DFT results

K2PbSnP2 [P3m1] | PBEsol | elastic Debye temperature θ$_{D}$: 212.8 K
ZnTeO$_{4}$ [No. 13], under an applied pressure of 8 GPa | HSE06 | mean atomic volume: 10.6 A^3/atom